crystal  symmetry  case  method  remark  result  experiment
Ta5NbRu6  C2/m  at 4 GPa  r2SCAN  -  volume 15.6 Å³ per atom  -
ordered Ga0.5Al0.5N  P3m1, #156  +1.5% equibiaxial strain in (0001)  revPBE+D3(BJ)  -  calculated band gap 2.70 eV  -
Au3Cu5Sn8  P-3m1  -  vdW-DF-cx  -  formation energy -0.04 eV per atom  -
Ge2As2Te5  P-3m1  +1.6% biaxial strain in the (0001) plane, other dimensions held  LDA  -  energy relative to the unstrained cell 4.941 meV/atom; mean in-plane stress, positive in tension 2.062 GPa  -
Cs2AgAsCl6  P4/mmm, #123  -  PET-MAD-S 1.6 (machine-learned potential)  -  volume 28.7 Å³ per atom  -
wurtzite BN  -  ε = +3% along [0001], all other strain components zero  r2SCAN  -  electron effective mass 0.41 electron masses  -
Cs2NaCoF6  Fm-3m, #225  -  PBE  -  spin polarisation near the Fermi level -100 %; largest spin moment on one atom 3.009 μB  -
YC6  P63/mmc  -  PBEsol  doubtful  density of states within about 0.4 eV of the Fermi level 0.217 states/eV per atom  -
hexagonal WC  -  -1.5% equibiaxial strain in (0001)  PBEsol  -  strain normal to the (0001) plane 0.592 %  -
ordered Sn0.6Si0.4  Cm, #8  -  SevenNet-0 (machine-learned potential)  without LO-TO splitting  highest zone-center phonon 419 cm⁻¹  -
NiO  R-3m, #166  -  PBE  -  lattice constant a 2.970 Å; lattice constant c 7.229 Å; density 6.738 g/cm³; mean distance to the nearest neighbour 2.096 Å; shortest distance from Ni to its first shell of neighbours 2.096 Å; longest distance from Ni to its first shell of neighbours 2.096 Å  a = 4.18 Å (NaCl type, rhombohedrally distorted), density 6.79 g/cm³ (trigonal, 296 K, X-ray density)
CoCu3  R-3m, #166  -  WC  -  magnetic moment 0.40 μB per atom  -
Ba2HfS4  I4/mmm, #139  +0.75% equibiaxial strain in (100)  PBE  -  calculated band gap 0.90 eV  -
Se  Pbam, #55  -  LDA  doubtful  density of states within about 0.2 eV of the Fermi level 0.462 states/eV per atom; mean Fermi velocity 9.101 10⁵ m/s  -
ZrCoCuAs  I4_1/amd, #141  -  PBE  -  lattice constant a 3.769 Å; lattice constant c 33.68 Å  -
BaCaNb2O6  P4/mmm, #123  -  CHGNet 0.3.0 (machine-learned potential)  -  volume 13.9 Å³ per atom  -